Computed values

When Ca2MgSe3 [P-3m1] is calculated with PBEsol, the effective mass of electrons is 0.40 mₑ.
We ran r²SCAN on Y4SeS3Cl4 [Fmm2] (remark: doubtful) and found that its effective mass of electrons is 0.75 mₑ.
When LiIrO2 [R-3m] is calculated with PBEsol, the effective mass of electrons is 1.04 mₑ.
When the zirconium platinum germanide ZrPtGe [F-43m] is calculated with r²SCAN, the effective mass of electrons is 1.10 mₑ.
When the barium titanium lead oxide Ba₂TiPbO₆ [Amm2] is calculated with AK13, the effective mass of electrons is 0.48 mₑ.
We ran mBJ on the cesium sodium lithium selenide Cs₄Na₃LiSe₄ [I-42m] and found that its effective mass of electrons is 0.50 mₑ.
When CaSrSTe [R3m] is calculated with rVV10, the effective mass of electrons is 0.40 mₑ.
We ran LDA on the silver barium rhenium oxide AgBa₂ReO₆ [Fm-3m] and found that its effective mass of electrons is 3.26 mₑ.
When phase III KNO₃ is calculated with LDA, the effective mass of electrons is 2.80 mₑ.
We ran LDA on CaTlO6Br [P312] and found that its effective mass of electrons is 0.40 mₑ.
When Al5P4As [Imm2] is calculated with LDA (remark: doubtful), the effective mass of electrons is 0.31 mₑ.
When Sr2MgCrO6 [I4/m] is calculated with TASK (remark: doubtful), the effective mass of electrons is 1.15 mₑ.